NaPb4CuTe5 (space group I-4) by r²SCAN → E_f -0.51 eV/atom
ScReGe2 (space group Pbam) by r²SCAN → E_f -0.51 eV/atom
BiFeS (space group P21/c) by r²SCAN → E_f -0.13 eV/atom
Li3Ir2Sn3 (space group R3m) by r²SCAN → E_f -0.40 eV/atom
BiIBrCl (space group Pnma) by r²SCAN+D4 → E_f -0.81 eV/atom
K4TiSe4 (space group Pnma) by r²SCAN+rVV10 → E_f -1.45 eV/atom
Sc2MgGa2 (space group P4/mbm) by r²SCAN → E_f -0.57 eV/atom
PdMo2O7 (space group C2) by HSE → E_f -1.57 eV/atom
Au3InSb2 (space group P63/mmc) by r²SCAN+rVV10 → E_f -0.08 eV/atom
NbBeB (space group Pmma) by r²SCAN → E_f -0.62 eV/atom
VRhSi (space group Pnma) by r²SCAN → E_f -0.76 eV/atom
Ti2PdSb3 (space group P-4m2) by r²SCAN → E_f -0.44 eV/atom
SrSiH (space group R-3m) by r²SCAN → E_f -0.51 eV/atom
Pb2(C2O4)Br2 (space group C2/m) by r²SCAN → E_f -1.24 eV/atom
Ti2ReB2 (space group P4/mbm) by r²SCAN → E_f -0.90 eV/atom
Li2Ca(O2)2 (space group Pnnm) by r²SCAN → E_f -1.67 eV/atom